Calculated properties

Q: What does r2SCAN+rVV10 give for Fm-3m LiF(100) on Fm-3m CaS(100), fit 2?
A: The work of separation is 0.382 J/m2, the shortest interfacial contact distance is 2.49 Å and the interface dipole potential is -0.698 eV.

Task: estimate the r2SCAN+rVV10 result for a trigonal BaMg2Sb2(0001)/cubic YN(100) junction.
Answer: work of separation 0.839 J/m2, shortest interfacial contact distance 2.16 Å and interface dipole potential 0.965 eV